Relaxed structures from a DFT study of these cases:
- C on Ga's site with added H near the interface of Al2O3 on GaN(0001)
- C on Ga's site near the interface of Al2O3 on GaN(0001)

They can include metastable forms and reference structures, such as a clean host or a free molecule. Learned potentials proposed many of the starting structures, and made any amorphous part.

A periodic cell (Al52CGa74H5N75O79), relaxed in r2SCAN:
286
Lattice="11.4785 0 0 -0.4415 11.47 0 -0.3313 -0.3754 23.6772" pbc="T T T"
N 7.856 5.5 0.042
N 0.789 10.09 0.022
N 8.735 2.462 0.109
N 2.524 4.011 0.069
N 10.948 4.791 0.113
N 6.958 8.555 0.148
N 6.534 0.176 0.225
N 0.333 1.698 0.17
N 4.747 6.267 0.174
N 1.685 7.061 0.235
N 3.905 9.365 0.179
N 10.034 7.834 0.285
N 9.143 10.891 0.274
Ga 5.157 1.488 0.667
Ga 2.156 2.202 0.685
Ga 7.35 3.741 0.675
Ga 4.307 4.471 0.749
Ga 2.547 10.632 0.716
Ga 8.294 0.737 0.843
Ga 10.471 3.016 0.758
Ga 1.219 5.244 0.789
Ga 9.572 6.004 0.797
Ga 6.553 6.752 0.773
Ga 3.478 7.575 0.81
Ga 0.337 8.351 0.802
Ga 5.667 9.832 0.819
Ga 10.957 11.348 0.762
Ga 8.678 9.086 0.877
N 5.187 1.447 2.66
N 2.112 2.21 2.658
N 10.5 2.979 2.711
N 7.394 3.733 2.678
N 4.305 4.493 2.715
N 1.225 5.266 2.734
N 9.611 6.016 2.75
N 6.53 6.791 2.735
N 3.435 7.566 2.747
N 0.35 8.323 2.733
N 2.55 10.632 2.674
N 10.945 11.389 2.701
N 8.284 0.697 2.771
N 8.72 9.093 2.8
N 5.649 9.86 2.757
Ga 3.431 0.944 3.322
Ga 0.354 1.704 3.334
Ga 5.639 3.218 3.334
Ga 0.794 10.117 3.31
Ga 6.507 0.19 3.365
Ga 8.727 2.489 3.365
Ga 2.545 3.983 3.356
Ga 10.941 4.752 3.383
Ga 7.841 5.502 3.362
Ga 4.761 6.277 3.354
Ga 1.67 7.048 3.376
Ga 10.058 7.806 3.372
Ga 6.953 8.573 3.403
Ga 3.867 9.362 3.352
Ga 9.178 10.889 3.374
N 0.784 10.111 5.221
N 6.523 0.183 5.318
N 3.42 0.938 5.287
N 0.353 1.691 5.295
N 8.746 2.468 5.323
N 5.642 3.222 5.3
N 2.534 3.992 5.319
N 10.944 4.745 5.341
N 7.855 5.52 5.318
N 4.756 6.295 5.31
N 1.658 7.055 5.328
N 10.069 7.813 5.328
N 6.961 8.594 5.348
N 3.858 9.363 5.307
N 9.193 10.879 5.325
Ga 5.18 1.44 5.946
Ga 4.313 4.502 5.925
Ga 6.53 6.797 5.949
Ga 3.427 7.573 5.943
Ga 0.354 8.37 5.918
Ga 2.505 10.624 5.898
Ga -0.501 11.365 5.907
Ga 8.302 0.676 5.956
Ga 2.104 2.206 5.963
Ga 10.518 2.953 5.974
Ga 7.412 3.736 5.951
Ga 1.222 5.278 5.987
Ga 9.622 6.032 5.965
Ga 8.746 9.093 5.961
Ga 5.62 9.872 5.956
N 2.23 10.549 7.842
N 8.355 0.632 7.911
N 5.136 1.401 7.897
N 2.097 2.213 7.927
N 10.558 2.893 7.94
N 7.427 3.73 7.901
N 4.311 4.512 7.867
N 9.658 6.063 7.919
N 6.543 6.814 7.891
N 3.418 7.582 7.892
N 0.424 8.649 7.867
N 8.757 9.089 7.911
N 5.56 9.884 7.904
N -0.291 11.167 7.854
N 1.209 5.338 7.96
C 0.787 10.128 8.238
Ga 6.527 0.186 8.546
Ga 8.756 2.433 8.539
Ga 5.624 3.216 8.496
Ga 2.562 4.007 8.545
Ga 4.766 6.306 8.489
Ga 6.955 8.624 8.512
Ga 3.756 9.377 8.542
Ga 3.349 0.883 8.59
Ga 0.399 1.582 8.636
Ga 10.921 4.736 8.578
Ga 7.865 5.541 8.553
Ga 1.658 7.171 8.586
Ga 10.117 7.869 8.591
Ga 9.292 10.832 8.575
H 0.795 10.11 9.327
N 5.634 3.249 10.415
N 4.783 6.325 10.409
N 7 8.669 10.439
N 6.504 0.244 10.485
N 3.391 0.895 10.539
N 8.748 2.444 10.47
N 2.598 3.971 10.504
N 10.881 4.729 10.546
N 7.821 5.53 10.51
N 10.096 7.753 10.536
N 3.839 9.391 10.475
N 9.262 10.884 10.512
N 0.355 1.604 10.623
N 1.687 7.038 10.557
Ga 7.398 3.711 11.04
Ga 1.225 5.222 11
Ga 5.631 9.921 11.039
N 0.814 9.98 10.996
Ga 5.151 1.508 11.145
Ga 10.487 2.909 11.131
Ga 4.381 4.554 11.06
Ga 6.52 6.87 11.066
Ga 3.484 7.595 11.082
Ga 8.796 9.111 11.091
Ga 8.302 0.654 11.157
Ga 2.127 2.201 11.214
Ga 9.544 6.018 11.262
Ga 2.522 10.595 11.307
Ga 0.349 8.236 11.352
Ga -0.491 11.248 11.409
H 8.338 0.587 12.691
O 1.088 5.049 12.835
O 6.607 7.388 12.83
O 4.828 1.923 12.917
O 7.326 3.369 12.864
O 4.774 4.769 12.904
O 3.896 7.507 12.881
O 9.092 8.986 12.927
O 5.353 9.985 12.861
O 1.833 2.467 13.056
O 10.394 2.998 13.073
O 9.045 6.139 13.124
O 2.591 10.894 13.191
O 0.196 7.846 13.251
O -0.361 10.851 13.276
Al 5.606 3.298 13.73
Al 8.166 7.687 13.666
Al 0.494 3.609 13.789
Al 5.317 8.372 13.801
Al 8.727 2.893 13.883
Al 4.037 6.06 13.907
Al 4.218 10.882 13.94
Al 0.835 6.377 13.973
Al 10.572 9.242 14.117
Al 1.143 11.175 14.385
Al 2.806 2.431 14.567
O 8.652 1.317 14.746
O -0.303 5.227 14.83
O 2.444 6.189 14.756
Al 9.333 5.732 14.906
O 6.973 8.619 14.857
O 5.519 0.485 15.021
O 4.115 3.603 14.997
O 4.293 9.414 14.976
O 5.093 6.845 15.053
O 9.615 7.62 15.114
O 6.649 2.977 15.217
O 8.968 4.015 15.18
O 0.449 0.8 15.296
O 3.015 0.811 15.303
O 0.722 9.636 15.267
O 9.436 10.244 15.291
Al 10.168 0.508 15.371
O 1.331 3.187 15.366
Al 7.019 1.176 15.592
O 7.532 5.939 15.663
Al 7.94 9.643 15.969
Al 6.5 7.314 16.126
Al 7.452 4.222 16.284
Al 4.478 0.869 16.508
Al 2.439 6.511 16.496
Al -0.144 5.089 16.632
O 7.21 11.09 16.568
Al 0.612 2.016 16.679
Al 4.331 3.976 16.728
Al 4.082 9.175 16.663
O 10.289 1.502 16.837
O 0.748 6.55 16.839
O 2.607 8.228 16.855
Al 0.974 9.072 16.905
O 9.741 5.828 16.984
Al 9.603 7.611 17.021
O 7.953 8.27 17.104
O 6.135 1.466 17.209
O 3.801 2.396 17.31
O 5.325 8.054 17.349
O 5.91 4.534 17.364
O 3.213 5.226 17.418
O 0.032 3.603 17.534
O 10.762 8.887 17.452
O 3.976 10.767 17.463
O 8.482 3.833 17.779
Al 9.497 2.454 18.047
Al 7.107 0.372 18.082
O 1.484 1.441 18.185
O 1.549 9.86 18.482
Al 9.053 5.367 18.709
O 8.459 1.177 18.774
Al 3.286 2.334 18.995
O 9.683 7.226 19.029
Al 5.065 7.678 19.061
Al 10.256 9.303 19.124
Al 1.518 -0.015 19.217
Al 5.884 4.641 19.191
O 5.888 10.794 19.26
O -0.645 11.025 19.306
Al 0.301 3.463 19.39
O 2.133 3.698 19.386
Al 2.915 5.338 19.376
O 4.639 6.014 19.421
O 1.651 6.651 19.446
O 3.74 8.812 19.43
O 8.668 10.124 19.362
Al 4.076 10.654 19.361
O 10.526 2.209 19.501
O 10.687 4.958 19.49
O 3.389 0.607 19.606
Al 9.845 0.501 19.68
O 4.811 3.276 19.682
O 7.521 5.211 19.712
Al 1.934 8.452 19.653
Al -0.21 6.672 19.832
O 6.49 8.092 19.937
Al 7.098 9.688 19.863
O 0.105 8.512 20.09
O 1.57 -0.278 21.138
O 6.722 2.081 21.349
O 0.522 3.606 21.318
O 3.028 5.161 21.311
O 3.97 10.623 21.326
O 9.313 0.632 21.414
O 3.397 2.293 21.544
O 5.795 4.775 21.545
O 2.034 8.649 21.471
Al 5.235 2.945 21.553
O 8.947 3.859 21.583
O 10.785 6.329 21.573
O 7.222 9.76 21.635
Al 3.16 0.463 21.667
Al 7.59 5.132 21.652
O 8.01 6.919 21.727
O 4.824 7.641 21.744
O 10.008 9.265 21.737
Al 0.466 9.59 21.755
Al 8.338 2.135 21.898
Al 2.226 3.652 21.85
Al 10.597 4.522 21.899
Al 6.622 8.068 21.885
Al 4.47 5.899 21.989
Al 3.661 9.003 22.002
Al 9.615 7.529 22.138
Al 8.746 10.478 22.134
H -0.017 1.316 22.825
H 6.237 -0.228 22.881
H 1.36 6.705 22.892
N 3.09 0.519 23.639
N 5.256 2.869 23.651

A periodic cell (Al52CGa74H5N75O79, charge +4), relaxed in r2SCAN:
286
Lattice="11.4785 0 0 -0.4415 11.47 0 -0.3313 -0.3754 23.6772" pbc="T T T"
N 7.875 5.492 0.041
N 0.815 10.086 0.044
N 8.759 2.451 0.102
N 2.54 4.009 0.087
N 10.968 4.786 0.148
N 6.56 0.169 0.244
N 0.353 1.692 0.194
N 4.766 6.262 0.178
N 6.981 8.551 0.164
N 3.928 9.361 0.222
N 1.701 7.062 0.261
N 10.058 7.832 0.285
N 9.178 10.898 0.266
Ga 5.185 1.483 0.675
Ga 2.174 2.198 0.696
Ga 7.373 3.735 0.669
Ga 2.564 10.628 0.746
Ga 8.32 0.73 0.849
Ga 10.486 3.008 0.773
Ga 4.328 4.47 0.753
Ga 1.239 5.248 0.812
Ga 9.585 6.009 0.807
Ga 6.572 6.75 0.78
Ga 3.496 7.569 0.831
Ga 0.353 8.353 0.826
Ga 5.694 9.829 0.844
Ga 10.984 11.34 0.788
Ga 8.703 9.092 0.876
N 5.205 1.46 2.671
N 2.125 2.225 2.671
N 10.507 2.986 2.729
N 7.405 3.74 2.677
N 4.319 4.508 2.719
N 6.537 6.806 2.747
N 2.553 10.644 2.721
N 10.965 11.391 2.746
N 8.301 0.701 2.787
N 1.232 5.279 2.756
N 9.613 6.028 2.762
N 3.44 7.579 2.774
N 0.353 8.336 2.769
N 8.729 9.109 2.812
N 5.658 9.872 2.787
Ga 3.448 0.969 3.316
Ga 0.368 1.722 3.333
Ga 5.65 3.236 3.328
Ga 6.522 0.202 3.374
Ga 8.733 2.497 3.366
Ga 2.559 4.002 3.351
Ga 10.944 4.765 3.382
Ga 7.841 5.512 3.358
Ga 4.769 6.293 3.359
Ga 1.674 7.058 3.39
Ga 10.054 7.814 3.378
Ga 6.964 8.586 3.413
Ga 3.878 9.373 3.363
Ga 0.804 10.114 3.361
Ga 9.19 10.896 3.388
N 6.529 0.208 5.346
N 3.433 0.993 5.299
N 0.366 1.729 5.315
N 8.741 2.484 5.339
N 5.641 3.26 5.301
N 2.542 4.031 5.321
N 7.834 5.542 5.324
N 4.748 6.337 5.325
N 10.04 7.824 5.347
N 3.85 9.395 5.349
N 0.795 10.105 5.332
N 10.933 4.769 5.353
N 1.645 7.072 5.354
N 6.959 8.628 5.375
N 9.21 10.899 5.373
Ga -0.05 -0.055 5.879
Ga 5.2 1.488 5.938
Ga 7.405 3.76 5.939
Ga 4.316 4.543 5.915
Ga 6.521 6.828 5.949
Ga 3.408 7.598 5.948
Ga 2.541 10.695 5.859
Ga 8.306 0.697 5.966
Ga 2.117 2.262 5.956
Ga 10.506 2.982 5.96
Ga 1.213 5.288 5.976
Ga 9.594 6.038 5.957
Ga 0.31 8.331 5.952
Ga 8.739 9.111 5.98
Ga 5.617 9.902 5.973
N 8.368 0.646 7.948
N 5.187 1.496 7.906
N 2.105 2.329 7.938
N 10.524 2.935 7.945
N 7.411 3.753 7.902
N 4.311 4.58 7.873
N 9.574 6.026 7.927
N 6.52 6.868 7.911
N 3.356 7.635 7.917
N 5.505 9.931 7.942
N 2.318 10.926 7.928
N -0.179 11.311 7.918
N 1.181 5.297 7.967
N 0.195 8.255 7.967
N 8.73 9.126 7.959
C 0.983 10.535 8.157
Ga 6.516 0.225 8.544
Ga 8.731 2.466 8.528
Ga 5.628 3.295 8.489
Ga 2.569 4.086 8.533
Ga 7.805 5.547 8.54
Ga 4.738 6.375 8.476
Ga 6.909 8.683 8.513
Ga 3.667 9.441 8.544
Ga 3.431 1.127 8.6
Ga 0.409 1.738 8.61
Ga 10.882 4.762 8.564
Ga 1.635 7.067 8.595
Ga 9.944 7.773 8.636
N 0.991 9.289 8.606
Ga 9.297 10.852 8.595
H 0.71 9.899 10.171
N 5.588 3.302 10.423
N 4.732 6.393 10.41
N 6.465 0.289 10.502
N 8.705 2.487 10.473
N 2.579 4.053 10.503
N 7.769 5.565 10.513
N 6.976 8.734 10.46
N 3.766 9.457 10.512
N 3.355 0.994 10.571
N 0.333 1.704 10.619
N 10.84 4.789 10.552
N 1.637 7.094 10.608
N 10.022 7.779 10.605
N 9.279 10.92 10.569
Ga 7.347 3.754 11.04
Ga 1.189 5.251 11.018
Ga 6.477 6.916 11.029
Ga 8.245 0.717 11.142
Ga 10.423 2.999 11.124
Ga 4.356 4.621 11.063
Ga 3.445 7.638 11.112
Ga 5.611 9.966 11.054
Ga 5.15 1.58 11.168
Ga 2.102 2.319 11.207
Ga 8.754 9.153 11.151
O 0.717 10.09 11.177
Ga 9.468 6.006 11.295
Ga 2.649 10.745 11.34
Ga 11.242 0.104 11.53
Ga 0.227 8.057 11.45
H 8.369 0.574 12.671
O 1.006 5.107 12.84
O 6.563 7.407 12.793
O 7.25 3.371 12.855
O 4.706 4.76 12.923
O 3.865 7.557 12.906
O 5.357 10.028 12.894
O 4.795 1.877 12.959
O 1.767 2.549 13.02
O 9.14 8.958 12.991
O 10.324 2.979 13.066
O 9.003 6.133 13.164
O 2.573 10.905 13.238
O 0.208 7.879 13.334
O -0.043 0.044 13.499
Al 8.099 7.65 13.636
Al 5.548 3.294 13.754
Al 0.391 3.677 13.782
Al 5.313 8.362 13.832
Al 8.634 2.89 13.874
Al 4.016 6.085 13.903
Al 4.253 10.871 13.996
Al 0.821 6.356 14.069
Al 1.146 11.141 14.321
Al 10.461 8.956 14.368
Al 2.729 2.5 14.51
O 8.56 1.273 14.701
O -0.37 5.194 14.822
O 2.447 6.167 14.76
O 6.989 8.542 14.847
Al 10.12 0.419 14.921
O 4.091 3.537 15.024
Al 9.276 5.691 14.967
O 5.096 6.837 15.038
O 4.329 9.431 15.022
O 5.21 0.607 15.165
O 6.625 2.924 15.205
O 8.95 3.956 15.181
O 9.647 7.555 15.198
O 0.585 9.729 15.243
O 1.297 3.28 15.322
O 9.397 10.198 15.254
O 2.195 0.962 15.381
Al 6.924 1.141 15.575
O 7.515 5.864 15.693
Al 7.915 9.576 15.974
Al 6.495 7.249 16.153
O 10.813 1.348 16.262
Al 7.461 4.121 16.33
O 7 10.971 16.394
Al 2.441 6.493 16.511
Al 0.99 2.007 16.637
Al -0.159 5.01 16.629
Al 4.09 9.148 16.719
Al 4.656 0.882 16.846
Al 4.345 3.952 16.753
O 0.74 6.468 16.77
O 2.563 8.244 16.76
Al 0.969 9.121 16.924
O 9.719 5.749 17.016
O 7.945 8.22 17.11
Al 9.598 7.541 17.177
O 6.28 1.459 17.297
O 3.805 2.353 17.351
O 5.941 4.45 17.391
O 3.237 5.206 17.4
O 5.313 7.994 17.352
O 10.773 8.873 17.423
O -0.004 3.454 17.461
O 4.023 10.737 17.537
Al 9.871 2.32 17.686
O 8.609 3.601 17.705
Al 7.287 0.258 18.009
O 8.844 0.936 18.245
O 1.577 1.406 18.227
O 1.591 9.842 18.466
Al 9.086 5.095 18.684
O 9.756 7.272 19.032
Al 3.312 2.32 19.108
Al 5.093 7.646 19.087
Al 5.903 4.609 19.237
Al 10.303 9.254 19.152
Al 1.58 -0.058 19.255
O 2.13 3.697 19.338
O 8.711 10.081 19.341
O 6.005 10.8 19.251
O -0.578 10.972 19.302
O 10.596 2.133 19.364
Al 0.32 3.424 19.42
O 10.761 4.934 19.394
Al 2.934 5.322 19.392
O 4.66 5.981 19.412
O 1.691 6.646 19.402
O 3.78 8.803 19.412
Al 4.183 10.63 19.456
Al 9.916 0.464 19.599
O 3.476 0.568 19.625
O 4.82 3.251 19.695
O 7.58 5.113 19.667
Al 1.979 8.438 19.675
Al -0.176 6.65 19.823
O 6.524 8.061 19.94
Al 7.161 9.64 19.884
O 0.173 8.492 20.108
O 1.628 -0.308 21.145
O 9.303 0.624 21.315
O 6.76 2.09 21.312
O 0.528 3.58 21.316
O 3.048 5.134 21.307
O 4.038 10.597 21.363
O 3.381 2.278 21.506
O 5.829 4.774 21.506
O 10.798 6.286 21.549
O 2.087 8.631 21.491
Al 5.267 2.933 21.57
O 8.997 3.844 21.574
O 7.27 9.731 21.644
Al 3.199 0.438 21.7
Al 7.631 5.112 21.66
O 8.039 6.895 21.716
O 4.852 7.627 21.746
O 10.048 9.253 21.726
Al 0.506 9.567 21.776
Al 8.368 2.123 21.89
Al 2.233 3.643 21.884
Al 6.654 8.047 21.907
Al 10.626 4.504 21.958
Al 4.491 5.885 21.995
Al 9.645 7.512 22.132
Al 3.7 8.982 22.055
Al 8.789 10.482 22.118
H 0.002 1.302 22.849
H 6.263 -0.246 22.9
H 1.376 6.711 22.917
N 5.273 2.863 23.636
N 3.116 0.514 23.659

A periodic cell (Al52CGa74H5N75O79, charge +4), relaxed in r2SCAN:
286
Lattice="11.4785 0 0 -0.4415 11.47 0 -0.3313 -0.3754 23.6772" pbc="T T T"
N 7.874 5.484 0.033
N 8.761 2.443 0.1
N 2.543 3.998 0.079
N 10.97 4.773 0.13
N 0.82 10.077 0.06
N 6.566 0.163 0.238
N 0.355 1.676 0.202
N 4.769 6.254 0.169
N 6.983 8.543 0.159
N 3.932 9.356 0.22
N 1.704 7.052 0.261
N 10.06 7.821 0.289
N 9.185 10.894 0.271
Ga 5.193 1.478 0.664
Ga 2.177 2.192 0.686
Ga 7.374 3.726 0.66
Ga 4.331 4.462 0.742
Ga 2.573 10.622 0.738
Ga 8.324 0.725 0.846
Ga 10.488 2.999 0.765
Ga 1.239 5.232 0.795
Ga 9.585 5.989 0.787
Ga 6.574 6.741 0.769
Ga 3.504 7.56 0.816
Ga 0.354 8.338 0.818
Ga 5.7 9.823 0.835
Ga 10.987 11.329 0.795
Ga 8.701 9.087 0.863
N 5.213 1.453 2.66
N 2.124 2.215 2.664
N 10.512 2.968 2.726
N 7.409 3.727 2.67
N 4.32 4.5 2.711
N 1.23 5.259 2.741
N 9.611 6.003 2.743
N 6.539 6.797 2.738
N 2.561 10.636 2.737
N 8.308 0.692 2.786
N 3.445 7.571 2.763
N 0.352 8.315 2.785
N 8.724 9.105 2.8
N 5.662 9.867 2.78
N 10.981 11.365 2.781
Ga 3.458 0.978 3.301
Ga 0.375 1.716 3.341
Ga 5.654 3.231 3.321
Ga 2.564 3.989 3.344
Ga 7.836 5.497 3.348
Ga 10.024 7.79 3.337
Ga 0.825 10.083 3.305
Ga 6.526 0.197 3.372
Ga 8.735 2.488 3.366
Ga 10.943 4.75 3.375
Ga 4.774 6.282 3.353
Ga 1.691 7.025 3.362
Ga 6.962 8.576 3.405
Ga 3.892 9.358 3.358
Ga 9.185 10.884 3.393
N 6.526 0.207 5.342
N 3.455 1.04 5.272
N 0.37 1.726 5.322
N 8.742 2.478 5.338
N 5.646 3.266 5.292
N 2.548 4.017 5.311
N 10.93 4.763 5.346
N 7.815 5.526 5.312
N 4.743 6.335 5.316
N 1.662 7.03 5.324
N 9.962 7.783 5.3
N 3.856 9.391 5.339
N 6.953 8.62 5.365
N 0.794 10.098 5.426
N 9.202 10.89 5.373
Ga 11.377 -0.015 5.931
Ga 5.222 1.51 5.949
Ga 7.402 3.751 5.948
Ga 4.319 4.541 5.92
Ga 0.218 8.097 5.889
Ga 2.682 10.777 5.887
Ga 8.298 0.697 5.978
Ga 2.119 2.264 5.978
Ga 10.502 2.98 5.975
Ga 1.22 5.246 5.982
Ga 9.557 5.996 5.962
Ga 6.514 6.821 5.951
Ga 3.412 7.594 5.958
Ga 8.719 9.108 5.991
Ga 5.631 9.897 5.978
H 0.992 9.814 6.4
N 8.363 0.649 7.949
N 5.183 1.5 7.907
N 2.103 2.326 7.944
N 10.524 2.933 7.948
N 7.412 3.756 7.904
N 4.312 4.575 7.87
N 9.574 6.033 7.921
N 6.523 6.866 7.906
N 3.371 7.62 7.909
N 0.173 8.207 7.889
N 5.503 9.932 7.935
N 2.346 10.95 7.905
N 1.183 5.287 7.958
N 8.72 9.133 7.953
N -0.195 11.313 7.954
C 0.977 10.515 8.136
N 1.063 9.231 8.296
Ga 8.73 2.467 8.544
Ga 5.629 3.295 8.505
Ga 2.571 4.08 8.547
Ga 4.744 6.367 8.482
Ga 6.899 8.683 8.524
Ga 3.661 9.441 8.547
Ga 6.509 0.228 8.556
Ga 3.429 1.126 8.637
Ga 0.409 1.735 8.646
Ga 10.879 4.763 8.573
Ga 7.807 5.55 8.554
Ga 1.646 7.053 8.594
Ga 9.931 7.788 8.65
Ga 9.281 10.854 8.628
N 5.585 3.309 10.432
N 4.728 6.399 10.41
N 6.456 0.297 10.502
N 8.701 2.497 10.482
N 2.566 4.077 10.507
N 10.835 4.799 10.548
N 7.777 5.581 10.518
N 6.957 8.745 10.461
N 3.733 9.475 10.505
N 3.339 0.998 10.589
N 0.328 1.71 10.633
N 1.621 7.139 10.582
N 10.031 7.814 10.596
N 9.262 10.937 10.583
Ga 1.174 5.296 11.009
Ga 6.472 6.923 11.033
Ga 10.425 3 11.135
Ga 7.348 3.769 11.052
Ga 4.348 4.629 11.073
Ga 3.436 7.654 11.105
Ga 5.577 9.979 11.054
Ga 8.24 0.724 11.159
Ga 5.132 1.577 11.179
Ga 2.093 2.334 11.218
Ga 8.741 9.168 11.154
Ga 9.488 6.043 11.296
O 0.696 10.134 11.331
Ga 2.519 10.723 11.323
Ga 0.262 8.256 11.387
Ga 11.304 0.041 11.508
H 8.315 0.598 12.688
O 1.012 5.125 12.825
O 6.551 7.408 12.796
O 7.254 3.399 12.867
O 4.696 4.775 12.928
O 3.852 7.562 12.901
O 5.357 10.028 12.893
O 4.806 1.897 12.964
O 1.769 2.58 13.03
O 9.117 8.972 12.991
O 10.323 3.016 13.067
O 8.999 6.148 13.161
O 0.189 7.906 13.299
O 2.584 10.948 13.251
O -0.061 0.098 13.54
Al 8.089 7.66 13.632
Al 5.549 3.312 13.757
Al 0.395 3.704 13.778
Al 5.304 8.368 13.829
Al 8.642 2.905 13.875
Al 3.995 6.096 13.909
Al 0.81 6.397 14.018
Al 4.245 10.88 13.985
Al 10.465 8.966 14.349
Al 1.138 11.159 14.307
Al 2.718 2.516 14.524
O 8.568 1.29 14.71
O -0.361 5.234 14.814
O 2.418 6.193 14.763
Al 10.132 0.425 14.92
O 6.983 8.544 14.85
O 4.083 3.554 15.027
Al 9.281 5.707 14.96
O 5.084 6.844 15.041
O 4.323 9.438 15.018
O 5.218 0.609 15.16
O 6.623 2.936 15.211
O 8.961 3.971 15.184
O 9.653 7.565 15.201
O 0.592 9.741 15.242
O 1.279 3.304 15.334
O 9.399 10.202 15.254
O 2.178 0.982 15.393
Al 6.929 1.149 15.569
O 7.515 5.872 15.69
Al 7.92 9.579 15.97
Al 6.492 7.255 16.149
O 10.804 1.348 16.286
Al 7.468 4.13 16.326
O 7.003 10.975 16.392
Al 2.422 6.491 16.519
Al 0.983 2.007 16.637
Al -0.155 4.999 16.614
Al 4.085 9.148 16.709
Al 4.658 0.882 16.834
Al 4.352 3.959 16.752
O 2.556 8.245 16.768
O 0.742 6.437 16.856
Al 0.973 9.144 16.917
O 9.719 5.746 17.019
O 7.951 8.227 17.113
Al 9.606 7.542 17.17
O 6.278 1.461 17.296
O 3.809 2.356 17.343
O 5.946 4.457 17.393
O 3.247 5.214 17.406
O 5.311 8 17.354
O 10.782 8.876 17.422
O -0.011 3.455 17.474
O 4.021 10.738 17.536
Al 9.866 2.312 17.689
O 8.606 3.597 17.706
Al 7.282 0.258 18.003
O 1.583 1.418 18.238
O 8.836 0.931 18.261
O 1.596 9.849 18.472
Al 9.09 5.089 18.678
O 9.766 7.276 19.033
Al 3.303 2.317 19.088
Al 5.094 7.646 19.083
Al 10.311 9.251 19.144
Al 5.904 4.606 19.232
O 6.007 10.795 19.249
Al 1.581 -0.054 19.259
O 2.132 3.698 19.344
O -0.573 10.972 19.302
O 10.594 2.127 19.37
Al 0.32 3.416 19.412
O 10.749 4.923 19.425
Al 2.937 5.323 19.388
O 4.665 5.982 19.425
O 1.699 6.647 19.429
O 3.783 8.803 19.425
O 8.723 10.076 19.365
Al 4.184 10.629 19.448
Al 9.917 0.459 19.603
O 3.476 0.568 19.633
O 4.818 3.248 19.691
O 7.583 5.112 19.667
Al 1.98 8.439 19.676
Al -0.17 6.647 19.816
O 6.524 8.06 19.943
Al 7.164 9.639 19.882
O 0.175 8.497 20.113
O 1.627 -0.307 21.154
O 9.31 0.621 21.323
O 6.759 2.078 21.314
O 0.533 3.562 21.315
O 3.05 5.128 21.309
O 4.045 10.598 21.365
O 3.392 2.272 21.518
O 5.833 4.765 21.505
O 2.087 8.633 21.498
Al 5.266 2.926 21.557
O 8.994 3.836 21.572
Al 7.633 5.106 21.644
O 10.81 6.288 21.553
O 7.274 9.728 21.647
Al 3.205 0.436 21.692
O 8.045 6.89 21.717
O 10.058 9.249 21.748
O 4.856 7.623 21.751
Al 0.507 9.563 21.773
Al 8.37 2.117 21.885
Al 2.237 3.634 21.871
Al 10.629 4.497 21.93
Al 6.657 8.042 21.898
Al 4.496 5.88 21.981
Al 3.705 8.981 22.046
Al 9.652 7.506 22.129
Al 8.794 10.477 22.116
H 6.273 -0.253 22.894
H -0.001 1.276 22.857
H 1.373 6.705 22.917
N 5.277 2.857 23.633
N 3.121 0.506 23.661
